Simulation summary

ordered Ba0.5Ca1.5SrFeO6 in P-4, tetragonal / PET-OMat-S (machine-learned potential) (remark: doubtful: the cell and its end members may not have kept one structure) / energy of mixing from Ba2SrFeO6 and Ca2SrFeO6 in the I4/m structure 23.01 meV/atom